We ran a calculation of effective masses (r²SCAN on HSE06's structure, without spin-orbit coupling) on NaInS₂ in R-3m and found that its avg. m_h* is 0.95 m_e, its electron DOS mass is 0.96 m_e, its electron effective mass in the lightest direction is 0.38 m_e, its effective electron mass m_n* in the direction of largest mass is 0.64 m_e, its CB to CB+1 separation ΔE at the CBM k-point is 2.57 eV and its valence-band DOS effective mass is 5.52 m_e. We ran HSE06 on LiTl₄F₅ in I4/m and found that its calculated minimum vertical gap between the valence and conduction bands is 3.26 eV. We ran r2SCAN on LaRh₃B in Pm-3m and found that its bulk resistivity at room temperature is 23.0 uOhm cm. We ran r2SCAN on Sr₃As₁₀P₄ in P2₁/c and found that its ion-clamped dielectric constant is 9.85.